First-principles data

Task: estimate the HSE06 result for La dopant on the interfacial W site of the WSi2(110)/Si(001) contact (at a coverage of 1.12 × 10¹⁴ atoms cm⁻²) (remark: another sort of site lies lower; an idealized interface; the same calculation in r2SCAN failed its lab check).
Answer: interfacial segregation energy relative to bulk WSi2 -5.76 eV and ΔΦBn (doped − undoped) -0.22 eV

Q: What does r²SCAN give for the La4Rh3/AlAs(001) contact?
A: The interface energy is -0.81 J m-2.

Task: estimate the r²SCAN+rVV10 result for Li3P(0001) deposited on NiBr2(0001).
Answer: interfacial work of separation 0.41 J m-2, minimum distance across the interface d_min 2.71 angstrom and interface dipole potential -1.77 eV

Task: estimate the r²SCAN+rVV10 with HSE06 band edges result for a film of AlB2-type YSi2(11-20) on YSF(0001) (remark: this method failed a lab check: a barrier's change between two metals on one substrate).
Answer: electron barrier height 0.55 eV and hole barrier height 2.98 eV

Q: What does r²SCAN+rVV10 give for the YF3(111)–CuZn(110) interface?
A: The equilibrium interfacial distance d0 is 2.07 angstrom.

Task: estimate the r²SCAN+rVV10 result for Pnma SrNbO3(100) on Fddd Ag2SeO4(011).
Answer: minimum distance across the interface d_min 1.82 angstrom and interface dipole potential -2.41 eV

Task: estimate the HSE06+SOC result for the Cd0.0625Mg0.9375S/Al0.1875Ga0.8125P0.5Sb0.5 interface, pseudomorphic on Ge(110) (remark: this method failed a lab check: barrier for electrons).
Answer: CBM of the second layer relative to the first layer -0.277 eV

Task: estimate the r²SCAN+rVV10 result for YB12(110) deposited on Te(10-10).
Answer: minimum distance across the interface d_min 2.24 angstrom and interface dipole potential -1.34 eV